Calculated properties

| Formula | Symmetry | System | Functional | Density of states within about 0.2 eV of the Fermi level [states/eV per atom] | Spin polarisation near the Fermi level [%] | Largest spin moment on one atom [μB] |
|---|---|---|---|---|---|---|
| MnNiTe2 | P-3m1 | (10-10) surface, 7.0 Å film | DFT-PBE | 0.637 | 19.03 | 3.698 |